Computed values

formula  space group  case  functional  result
Cd3SSeTe  P3m1  -1.5% biaxial strain in the (0001) plane  Stillinger-Weber (force field)  strain energy per atom 4.048 meV/atom; half-trace of the in-plane stress tensor (compression negative) -1.540 GPa
CoNiSi2  Pmc21  -2.4% biaxial strain in the (001) plane  PET-OMat-S (machine-learned potential)  strain energy per atom 11.83 meV/atom; half-trace of the in-plane stress tensor (compression negative) -6.776 GPa
MgSnS$_2$  -  sheet, uniaxially strained by +4% along a shortest lattice vector, transverse dimensions unchanged  PET-OMAD-S (machine-learned potential)  strain energy per atom 9.458 meV/atom; uniaxial stress (tension positive) 2.162 N/m
tetragonal BaTiO3  P4mm  +0.75% biaxial strain in the (001) plane  PBE  strain energy per atom 1.024 meV/atom; half-trace of the in-plane stress tensor (compression negative) 1.704 GPa
ordered Zr$_{0.5}$Ti$_{0.5}$SSe  -  sheet, uniaxially strained by +1% along a shortest lattice vector  r²SCAN  strain energy per atom 0.671 meV/atom; uniaxial stress (tension positive) 0.722 N/m
ideal β-cristobalite GeO2  Fd-3m  -2% biaxial strain in the (110) plane  AM05  strain energy per atom 8.261 meV/atom; half-trace of the in-plane stress tensor (compression negative) -3.084 GPa
Tl2Ba2CuO6  I4/mmm  +1.5% biaxial strain in the (100) plane  PBE  strain energy per atom 2.623 meV/atom; half-trace of the in-plane stress tensor (compression negative) 1.867 GPa
Na$_2$H$_3$CO$_4$F  P2$_1$/m  ε$_{biax}$ = +1% in the (010) plane  PBEsol  strain energy per atom 0.541 meV/atom; half-trace of the in-plane stress tensor (compression negative) 1.081 GPa
ordered Ge$_{0.25}$Si$_{0.75}$O$_2$  C2  ε$_{biax}$ = +0.8% in the (001) plane  PBEsol  strain energy per atom -0.021 meV/atom; half-trace of the in-plane stress tensor (compression negative) 0.390 GPa
ordered Ge$_{0.5}$Si$_{2.5}$C  Pmm2  ε$_{biax}$ = +1% in the (001) plane, all other strains zero  PET-OMAD-S (machine-learned potential)  strain energy per atom 2.505 meV/atom; half-trace of the in-plane stress tensor (compression negative) 2.673 GPa
HfGeO$_4$  Cmmm  shear strain of +5.4% between the [001] and [100] directions  BLYP  strain energy per atom 16.11 meV/atom; shear stress τ 8.197 GPa
Cs₄HFBr₂  Cmmm  (010) plane strained biaxially by -3.6%, remaining dimensions unchanged  CHGNet 0.3.0+D3(BJ) (machine-learned potential)  strain energy per atom 12.29 meV/atom; half-trace of the in-plane stress tensor (compression negative) -1.690 GPa
ScTaC2  P63/mmc  +1% biaxial strain in the (11-20) plane, other dimensions held  PET-OMat-S (machine-learned potential)  strain energy per atom 3.847 meV/atom; half-trace of the in-plane stress tensor (compression negative) 5.055 GPa
ordered W$_{0.75}$Mo$_{0.25}$S$_2$  Imm2  ε$_{biax}$ = +1.6% in the (010) plane  MACE-MPA-0+D3(BJ) (machine-learned potential)  strain energy per atom 8.934 meV/atom; half-trace of the in-plane stress tensor (compression negative) 4.803 GPa
ScInN2  Cm  -2.25% uniaxial strain along [010]  PET-MAD-S 1.6+D3(BJ) (machine-learned potential)  strain energy per atom 6.817 meV/atom; uniaxial stress σ (positive in tension) -8.288 GPa
SrMgF$_4$  Cmc2$_1$  ε$_{biax}$ = -2% in the (001) plane  CHGNet 0.3.0 (machine-learned potential)  strain energy per atom 3.169 meV/atom; half-trace of the in-plane stress tensor (compression negative) -1.883 GPa
rutile HfO$_2$  P4$_2$/mnm  ε$_{biax}$ = -1.5% in the (001) plane  LDA  strain energy per atom 6.910 meV/atom; half-trace of the in-plane stress tensor (compression negative) -6.274 GPa
InBP$_2$  R3m  ε$_{biax}$ = -2.4% in the (0001) plane  PET-OMAD-S (machine-learned potential)  strain energy per atom 9.157 meV/atom; half-trace of the in-plane stress tensor (compression negative) -3.425 GPa
ordered Si$_{0.375}$Ge$_{0.625}$  Pm  ε$_{biax}$ = -1% in the (010) plane  PBE  strain energy per atom 2.412 meV/atom; half-trace of the in-plane stress tensor (compression negative) -1.706 GPa
Li$_2$Co$_3$NbO$_8$  R-3m  uniaxial strain ε = -2% along [1-100]  PET-MAD-S 1.6+D3(BJ) (machine-learned potential)  strain energy per atom 2.297 meV/atom; uniaxial stress σ (positive in tension) -3.874 GPa
ordered W$_{0.5}$Mo$_{0.5}$S$_{0.5}$Se$_{1.5}$  P3m1  uniaxial strain ε = +1.6% along [11-20]  GFN1-xTB (tight binding)  strain energy per atom 2.201 meV/atom; uniaxial stress σ (positive in tension) 2.307 GPa
ordered Ba$_{0.5}$Sr$_{0.5}$TiO$_3$  Fm-3m  ε$_{biax}$ = -2% in the (111) plane  CHGNet 0.3.0 (machine-learned potential)  strain energy per atom 10.13 meV/atom; half-trace of the in-plane stress tensor (compression negative) -6.559 GPa
MgZnO2  Cm  +0.5% biaxial strain in the (010) plane  PBEsol  strain energy per atom 0.267 meV/atom; half-trace of the in-plane stress tensor (compression negative) 0.869 GPa
Lu$_3$NiGa$_5$  P-62m  under uniaxial strain of +1% in the [0001] direction, other dimensions fixed  MACE-MPA-0 (machine-learned potential)  strain energy per atom 0.893 meV/atom; uniaxial stress σ (positive in tension) 1.544 GPa